Simulation summary

enstatite (magnesium metasilicate), Si(Mg), Wyckoff 8c, x = 0.14, y = 0.12, z = 0.15 by r2SCAN with HSE06 band edges (remark: further charges may be stable) → zero-phonon line (ZPL) for hole capture at q = 0 4.74 eV, Franck-Condon shift dFC for capture of a hole by a center of charge 0 1.69 eV, mean phonon energy Eph for capture of a hole by the 0 charge state 77 meV, lower bound on the electron–phonon coupling strength (Huang–Rhys S) for hole capture at defect charge 0 21.8, classical hole capture barrier (q = 0) 1.38 eV, PL peak position for radiative hole capture by the 0 charge state 3.05 eV
HfO₄Sn (Cmmm, no. 65), Al(Sn) by r2SCAN with HSE06 band edges (remark: further charges may be stable) → FWHM at 300 K of the luminescence from electron capture by a centre of charge 0 0.70 eV